diamond-cubic Ge, Rh(Ge) defect
functional: DD-RSH-CAM
remark: an unsure finite-size correction; spin-orbit coupling matters here, and is left out; less sure for a partly filled d or f shell; this method missed its lab check
transition level above valence band (0/-1): 0.32 eV
transition level below conduction band (0/-1): 0.39 eV

HfO2 (space group Pca21, No. 29), Cr(i) defect
functional: DD-RSH-CAM
remark: a lower state may be missing; less sure for a partly filled d or f shell; this method missed its lab check
transition level above valence band (+4/+3): 0.88 eV
transition level below conduction band (+4/+3): 6.22 eV
transition level above valence band (+3/+2): 4.57 eV
transition level below conduction band (+3/+2): 2.53 eV
transition level above valence band (+2/+1): 5.35 eV
transition level below conduction band (+2/+1): 1.75 eV

Ta_Zr in free-standing monolayer 1T-ZrSe2
functional: r²SCAN+rVV10+SOC
remark: such values missed their lab check
transition level above valence band (-1/-2): 1.03 eV
transition level below conduction band (-1/-2): -0.34 eV
transition level relative to the vacuum level (-1/-2): -4.81 eV

interstitial Ge impurity in hydrogenated silicon carbonitride dielectric (amorphous SiCN:H, [H] = 39 at.%), averaged over the lowest-energy site in each cell
functional: PBEsol on r²SCAN geometries
remark: not checked against measurements; the glass is a bond-switching model
transition level above valence band (+2/0): 0.61 eV